First-principles data

r²SCAN+rVV10 predicts that Li₂Tl₂HfSe₄ (space group P4₂/nnm) has a ρ of 6.25 g/cm³, a formation energy ΔEcp relative to the most competing phases of 115 meV atom⁻¹ and a cohesive energy per atom of 3.88 eV atom⁻¹.
r2SCAN predicts that U₂Ni₃B (space group P6₃/mmc) has a ρ of 13.79 g/cm³, a formation energy ΔEcp relative to the most competing phases of 142 meV atom⁻¹, a cohesive energy per atom of 5.39 eV atom⁻¹ and a density of states at the Fermi energy of 0.92 per eV per atom.
r²SCAN+rVV10 predicts that MnSc₂Se₄ (space group Cmmm) has a ρ of 4.91 g/cm³, a formation energy ΔEcp relative to the most competing phases of 98 meV atom⁻¹, a cohesive energy per atom of 4.82 eV atom⁻¹ and a density of states at the Fermi energy of 0.30 per eV per atom.
r²SCAN+rVV10 predicts that PbCuTeO4 (space group Cc) has a ρ of 7.36 g/cm³, a formation energy ΔEcp relative to the most competing phases of 56 meV atom⁻¹ and a cohesive energy per atom of 4.09 eV atom⁻¹.
r2SCAN gives Al₂Si₂O₅F₄ (space group Cm) a ρ of 2.86 g/cm³, a formation energy ΔEcp relative to the most competing phases of 62 meV atom⁻¹ and a cohesive energy per atom of 6.00 eV atom⁻¹.
PBE predicts that Y₂AlSi₂ (space group Immm) has a ρ of 4.24 g/cm³, a formation energy ΔEcp relative to the most competing phases of -14 meV atom⁻¹, a cohesive energy per atom of 4.93 eV atom⁻¹ and a density of states at the Fermi energy of 0.53 per eV per atom.
r2SCAN gives Ta₂FePtSn₂ (space group P4̄m2) a ρ of 12.52 g/cm³, a formation energy ΔEcp relative to the most competing phases of -22 meV atom⁻¹ and a cohesive energy per atom of 5.77 eV atom⁻¹.
r2SCAN gives CoMnO3(OH) (space group P21) a ρ of 5.43 g/cm³, a formation energy ΔEcp relative to the most competing phases of 33 meV atom⁻¹ and a cohesive energy per atom of 4.63 eV atom⁻¹.
r2SCAN predicts that Li₇AsF₄ (space group P4/mmm) has a ρ of 2.62 g/cm³, a formation energy ΔEcp relative to the most competing phases of 99 meV atom⁻¹ and a cohesive energy per atom of 3.74 eV atom⁻¹.
r²SCAN+rVV10 predicts that BaCuSi2O6 (space group P4/mmm) has a ρ of 4.18 g/cm³, a formation energy ΔEcp relative to the most competing phases of 24 meV atom⁻¹ and a cohesive energy per atom of 6.02 eV atom⁻¹.
r2SCAN predicts that Mo2P3 (space group P-6m2) has a ρ of 6.09 g/cm³, a formation energy ΔEcp relative to the most competing phases of 12 meV atom⁻¹, a cohesive energy per atom of 4.89 eV atom⁻¹ and a density of states at the Fermi energy of 0.19 per eV per atom.
r2SCAN predicts that B₂O₃ (space group I2₁3) has a ρ of 1.49 g/cm³ and a cohesive energy per atom of 6.68 eV atom⁻¹. Measurements on B2O3 (amorphous) find a density of 1.81 g/cm³ (298 K). Measurements on B2O3 (phase not stated) find a cohesive energy of 3145.7 kJ/mol (298 K, enthalpy of atomisation at 298.15 K).
r2SCAN gives LaYNiMnO₆ (space group Pc) a ρ of 6.47 g/cm³, a formation energy ΔEcp relative to the most competing phases of 18 meV atom⁻¹ and a cohesive energy per atom of 6.13 eV atom⁻¹.
PBE predicts that ordered BeGe₀.₆Si₀.₄N₂ (space group Pm) has a ρ of 4.23 g/cm³, a formation energy ΔEcp relative to the most competing phases of 14 meV atom⁻¹ and a cohesive energy per atom of 5.41 eV atom⁻¹.
r²SCAN+rVV10 predicts that BaMnON (space group P31) has a ρ of 5.47 g/cm³, a formation energy ΔEcp relative to the most competing phases of 167 meV atom⁻¹ and a cohesive energy per atom of 4.91 eV atom⁻¹.
r2SCAN gives K₂PdBr₆ (space group Fm3̄m) a ρ of 4.00 g/cm³, a formation energy ΔEcp relative to the most competing phases of -57 meV atom⁻¹ and a cohesive energy per atom of 2.65 eV atom⁻¹.
r2SCAN predicts that LuPaPt₂ (space group P2₁/m) has a ρ of 15.37 g/cm³, a formation energy ΔEcp relative to the most competing phases of 25 meV atom⁻¹, a cohesive energy per atom of 6.73 eV atom⁻¹ and a density of states at the Fermi energy of 0.90 per eV per atom.
PBE predicts that alpha-GaPO4 (space group P3121) has a ρ of 3.35 g/cm³, a formation energy ΔEcp relative to the most competing phases of 12 meV atom⁻¹ and a cohesive energy per atom of 5.19 eV atom⁻¹. Experimentally, it has a density of 3570 kg/m³.
r2SCAN gives CsReF₈ (space group P4/nmm) a ρ of 4.94 g/cm³ and a cohesive energy per atom of 4.02 eV atom⁻¹.
r2SCAN gives SrLu₂MgO₅ (space group Cmcm) a ρ of 7.61 g/cm³ and a cohesive energy per atom of 6.35 eV atom⁻¹.
r²SCAN+U gives Sr₂CoRhO₆ (space group P1̄) a ρ of 5.88 g/cm³, a formation energy ΔEcp relative to the most competing phases of -9 meV atom⁻¹ and a density of states at the Fermi energy of 0.19 per eV per atom.
r2SCAN gives Ba2Mn2Sn3Sb2 (space group P4mm) a ρ of 5.90 g/cm³, a cohesive energy per atom of 3.41 eV atom⁻¹ and a density of states at the Fermi energy of 0.051 per eV per atom.
PBE predicts that half-Heusler LiMgBi (space group F-43m) has a ρ of 5.04 g/cm³, a formation energy ΔEcp relative to the most competing phases of 144 meV atom⁻¹, a cohesive energy per atom of 2.16 eV atom⁻¹ and a density of states at the Fermi energy of 0.00 per eV per atom.
r2SCAN predicts that Sr₂MnRuO₆ (space group I4/mmm) has a ρ of 5.94 g/cm³, a formation energy ΔEcp relative to the most competing phases of 25 meV atom⁻¹, a cohesive energy per atom of 5.33 eV atom⁻¹ and a density of states at the Fermi energy of 0.07 per eV per atom.
r²SCAN+U gives TiF₃ (space group C2/c) a ρ of 3.15 g/cm³ and a formation energy ΔEcp relative to the most competing phases of -182 meV atom⁻¹. Experiment gives TiF3 (R-3c) a density of 3 g/cm³ (powder).
r2SCAN gives Lu₃MgN (space group Pm3̄m) a ρ of 8.86 g/cm³, a formation energy ΔEcp relative to the most competing phases of 32 meV atom⁻¹, a cohesive energy per atom of 4.71 eV atom⁻¹ and a density of states at the Fermi energy of 0.70 per eV per atom.
r²SCAN+rVV10 gives CuPdS4 (space group P2/m) a ρ of 4.89 g/cm³, a formation energy ΔEcp relative to the most competing phases of 27 meV atom⁻¹, a cohesive energy per atom of 3.73 eV atom⁻¹ and a density of states at the Fermi energy of 0.40 per eV per atom.
PBE predicts that LaPt (space group Pnma) has a ρ of 10.87 g/cm³, a formation energy ΔEcp relative to the most competing phases of -89 meV atom⁻¹, a cohesive energy per atom of 6.05 eV atom⁻¹ and a density of states at the Fermi energy of 0.58 per eV per atom.
PBEsol predicts that fergusonite LaNbO₄ (space group C2/c) has a ρ of 6.03 g/cm³. Experimentally, it has a density of 5.906 g/cm³ (monoclinic, powder, X-ray density, XRD unit cell).
r²SCAN+U gives Mn₂FeCl₆ (space group Pbcn) a ρ of 3.21 g/cm³ and a formation energy ΔEcp relative to the most competing phases of 23 meV atom⁻¹.
r²SCAN+U gives SrNiF₅ (space group C2/c) a ρ of 3.77 g/cm³ and a formation energy ΔEcp relative to the most competing phases of 31 meV atom⁻¹.
PBE predicts that L10 CuAu (space group P4/mmm) has a ρ of 14.42 g/cm³, a formation energy ΔEcp relative to the most competing phases of -20 meV atom⁻¹, a cohesive energy per atom of 3.34 eV atom⁻¹ and a density of states at the Fermi energy of 0.30 per eV per atom. When CuAu (tetra-auricupride, P4/mmm) is measured, the density is 15.03 g/cm³.